Computed values

Crystal  Space group  Case  Theory  Remark  Result
SrZnCrP₂O₈(011̄) slab  P1̄  top layer 2 O, then O and Cr, from the bulk band edges  DFT-HSE06  -  ionization potential 5.8 eV
intermetallic BaCoSn  P4/nmm  -  r2SCAN+rVV10  -  magnetization M 0.0 Bohr magnetons per atom
SiB3  Imma  (110) surface, ending in B over 2 B  DFT-r2SCAN  -  height of occupied surface states above the valence-band maximum (VBM) 0.22 eV; empty surface state depth below EC 0.15 eV; mean in-plane tensile surface stress -1.3 N/m
intermetallic TmRhSn(101̄0) slab  P6̄2m  top layer a half-occupied layer of TmRhSn, then Sn  DFT-r2SCAN  -  E_surf 1.4 J m-2
tantalum(IV) telluride (TaTe₂)  R3m  -  r2SCAN+rVV10  -  single-layer thickness (outermost atoms, center to center) 3.66 Å; layer strain upon isolation from the bulk 0.0 %; interlayer spacing in the crystal 7.03 Å; nearest atom-pair distance across the interlayer gap 3.99 Å
Bi₂GeS₄  R3̄m  sulfur vacancy (V_S), growth environment most conducive to this defect, lattice site 6c (0, 0, 0.13)  r2SCAN+rVV10 with HSE06 band edges  further charges may be stable; By its imaginary polar vibration the perfect crystal would distort at 0 K, and these numbers are for the undistorted form  formation energy ΔEf with the Fermi level at the center of the bandgap 0.17 eV
intermetallic Fe₇Al  I4/mmm  V in dilute solid solution  DFT-r2SCAN  it replaces Al; with a chemical potential of -0.83 eV for the replaced atom  enthalpy of solution from the pure element -0.62 eV
magnesium monoxide (MgO)  Fm3̄m  vacancy–vacancy complex (V_Mg–V_Mg)  DFT-r2SCAN  the host may rearrange around v_Mg–v_Mg(+1); a lower state of v_Mg–v_Mg(+1) may be missing; v_Mg–v_Mg(0) can rearrange into a lower defect; the host may rearrange around v_Mg–v_Mg(0)  (+/0) thermodynamic transition level above the valence band edge -0.06 eV
RbSbBrF₃(001) slab  P1̄  top layer F, then Rb, from the bulk band edges  DFT-r2SCAN  -  electron affinity 2.0 eV
LaCo₀.₇₅Ti₀.₂₅O₃  Pnma  random solid solution  r2SCAN+U  -  ΔHf -2.9 eV per atom
bismuth aluminum oxide (Bi₃Al₅O₁₂)  Ia3̄d  nitrogen substituting for oxygen (N_O)  DFT-HSE06  -  (+/0) thermodynamic transition level above the valence band edge 0.40 eV; donor ionization energy (+/0) 3.96 eV; acceptor ionization energy (0/-) 0.93 eV; (0/-) thermodynamic transition level below the conduction band edge 3.43 eV
Ga₂Si₂O₇  P2₁/c  silicon on the gallium site (Si_Ga)  r2SCAN with HSE06 band edges  further charges may be stable  zero-phonon energy for hole capture at a centre of charge 0 4.64 eV; Franck–Condon shift for hole capture at charge 0 1.99 eV; mean phonon energy ħω for hole capture at q = 0 55 meV; classical activation energy for non-radiative capture of a hole by the defect with charge 0 0.88 eV; luminescence peak if a centre of charge 0 captures a hole radiatively 2.65 eV; FWHM at 300 K of the luminescence from hole capture by a centre of charge 0 0.88 eV
HfZrSe6  Pm  -  r2SCAN+rVV10  -  energy of exfoliation 20.8 meV/Å²; exfoliation energy E_exf 53 meV per atom; electrostatic potential step across the monolayer 0.07 eV
BaYCuSe3  Cmcm  Sm on Y's site, in the growth that favours it most  r2SCAN+rVV10 with HSE06 band edges  -  formation energy ΔEf with the Fermi level at the center of the bandgap 0.09 eV
magnesium thioaluminate (MgAl₂S₄)  R3̄m  sulfur vacancy (V_S), growth environment most conducive to this defect, lattice site 6c (0, 0, 0.3)  r2SCAN+rVV10 with HSE06 band edges  further charges may be stable  formation energy ΔEf with the Fermi level at the center of the bandgap 1.14 eV
iron cobalt germanide (Fe₂Co₃Ge)  P3̄m1  (011̄2) surface, top layer Fe₂Co₃Ge, then Fe₂Co₃Ge  DFT-r2SCAN  -  mean in-plane tensile surface stress 3.1 N/m
Ruddlesden–Popper La4Co3O10  P21/c  (100) surface, ending in O over La  DFT-r2SCAN  -  E_surf 1.1 J m-2
low quartz (silicon(IV) oxide)  -  arsenic–arsenic complex (As_Si–As_Si)  DFT-HSE06  the host may rearrange around As_Si–As_Si(-2); shallow levels aren't counted  lowest stable q -2 e
CoIr3  C2/m  (001) surface, ending in half a plane of Co over Ir  DFT-r2SCAN  -  E_surf 2.9 J m-2
Gd3Co2Ge4  C2/m  (100) surface, ending in Gd over Ge  DFT-r2SCAN  -  workfunction 3.1 eV
ordered Hf₀.₅Zr₀.₅O₂  Pc  aluminum–aluminum complex (Al_Hf–Al_Hf), chemically ordered alloy  PBE0  the host may rearrange around Al_Hf–Al_Hf(0)  (0/2-) thermodynamic transition level above the valence band edge 2.08 eV
calcium difluoride (CaF₂)  Fm3̄m  oxygen–fluorine complex (O_F–Fᵢ)  DFT-r2SCAN  -  association energy (O_F[0] + Fᵢ[-] → (O_F–Fᵢ)[-], energy released on pairing) 0.25 eV
rutile tin(IV) oxide  P4₂/mnm  nitrogen–antimony complex (N_O–Sb_Sn)  PBE0  N_O–Sb_Sn(+6) may not be converged; the host may rearrange around N_O–Sb_Sn(+6); N_O(+5) can rearrange into a lower defect; N_O(+5) may not be converged; the host may rearrange around N_O(+5)  association energy (N_O[5+] + Sb_Sn[+] → (N_O–Sb_Sn)[6+], energy released on pairing) -0.68 eV
In₁.₅Lu₀.₅Si₂O₇  C2/m  random solid solution  DFT-HSE06  -  calculated band gap with SOC 4.95 eV; calculated band gap bowing parameter 1.15 eV; band gap bowing with SOC 1.39 eV
Ca2FeRhO6  P-1  -  DFT-r2SCAN  -  magnetic polarization J 0.21 T; spin polarization at the Fermi level -99 %
lanthanum rhodium aluminum germanide (La₂RhAl₄Ge₂)  I4/mmm  (103) surface, top layer La, then Al  DFT-r2SCAN  -  workfunction 2.9 eV
Ba5B4O10F2  C2/c  (100) surface, ending in half a plane of Ba over O, from the bulk band edges  DFT-HSE06  -  electron affinity -2.0 eV
Ti3InN  Pm-3m  neutral N vacancy, N-rich  DFT-r2SCAN  -  unrelaxed defect formation energy 4.11 eV; total magnetic moment change ΔM 2 Bohr magnetons
K2NiF4-type VSr₂O₄  -  neutral oxygen vacancy (Vac_O), O-rich chemical potential, lattice site 4c, frac. coords. [0, 0.5, 0]  r2SCAN+U  -  total magnetic moment change ΔM 0.0 Bohr magnetons
zirconium tin oxide (Zr₅Sn₃O)  P6₃/mcm  neutral tin vacancy (V_Sn), Sn-rich chemical potentials  DFT-r2SCAN  -  unrelaxed defect formation energy 3.73 eV; total magnetic moment change ΔM 0.0 Bohr magnetons
Nd2NCl3  Pbcn  (100) surface, ending in Cl over Nd  DFT-r2SCAN  -  outward displacement of the outermost Cl atoms relative to the slab centre 0.00 Å
intermetallic Ni₃Pt₅(104) slab  P4/mmm  top layer Ni₃Pt₅, then Ni₃Pt₅  DFT-r2SCAN  -  mean in-plane tensile surface stress 3.0 N/m